Calculated properties

AuCu7Sn8 [P2/m], indium atom occupying a tin lattice site (In_{Sn}) (site 3 of 3), 1 of 16 replaced | DFT-r2SCAN | substitution energy E_sub -0.16 eV
TiCoSi [P-62m], Li substituting for Co, 1 in 9 | SevenNet-l3i5 (machine-learned potential) | substitution energy E_sub 0.97 eV
Cs2NaErF6 [I4/mmm], Rb substituting for Cs, 1 in 6 | r2SCAN-L (remark: not the ground state; doubtful: it includes the strain energy of another functional's geometry) | substitution energy E_sub -2.56 eV
Pd3Cu3In2 [Pmmm], silver atom occupying a palladium lattice site (Ag_{Pd}) (site 2 of 3), 1 of 12 replaced | DFT-HSE06 | substitution energy E_sub 1.43 eV